* In0.41Sn0.35Ga0.24O1.68 glass: DFT (r2SCAN) (remark: a learned potential made the glass) static dielectric constant 14.687
* Ge0.3As0.34Te0.36 glass: r²SCAN+rVV10 (remark: a learned potential made the glass; this method failed its lab check; its conductivities tend to be low) Allen-Feldman thermal conductivity at 300 K 0.151 W/(m K), thermal diffusivity at 300 K 0.113 mm²/s
* amorphous C95H5 at 2.440 g/cm³: r²SCAN+rVV10 (remark: a learned potential made the glass) harmonic heat capacity (100 K) 0.119 J/(g K), harmonic heat capacity (150 K) 0.264 J/(g K), harmonic heat capacity (200 K) 0.431 J/(g K), harmonic heat capacity (250 K) 0.601 J/(g K), harmonic heat capacity (300 K) 0.765 J/(g K), harmonic heat capacity (400 K) 1.06 J/(g K)
* amorphous Ge15Se77Te8: r²SCAN+rVV10 (remark: a learned potential made the glass) density 4.372 g/cm³, Young's modulus 14.414 GPa, mean coordination 2.327, mean bond length 2.407 Å, formation energy -0.044 eV/atom